{"formula": "a-GaZnO (Ga:Zn = 1:2)", "case": "16 non-hydroxyl O atoms (those within 4 Å of the defect) at an O vacancy holding two H (charge +2; as one H on metal and a hydroxyl; the missing O was bonded to 1 Ga and 3 Zn; nearest metals Ga at 1.7 Å, Zn at 2.3 Å, Zn at 2.8 Å, Zn at 3.0 Å and Zn at 3.4 Å)", "xc": "DFT (r2SCAN)", "remark": "not checked against measurements; a learned potential made the glass; without the cell's charged background, about 0.2 eV higher per unit of positive charge", "site-averaged initial-state O 1s CLBE shift relative to the same sites without the defect [eV]": 0.16}
{"formula": "regular O atom near the interface of Al2O3 on cation-terminated In0.5Ga0.5As(001)", "case": "1.2 Å into the amorphous Al2O3 from interface 1, the upper cation-terminated (001) face of In0.5Ga0.5As against Al2O3, total charge +1, reaction: H in a bond of the channel → H on the interface's O", "xc": "HISS", "remark": "one path at one site in one model; the bonds that change differ from those named; not checked against measurements", "forward energy barrier [eV]": 1.46, "activation energy for the reverse reaction, Ea,r [eV]": 1.87, "reaction energy, ΔE [eV]": -0.41}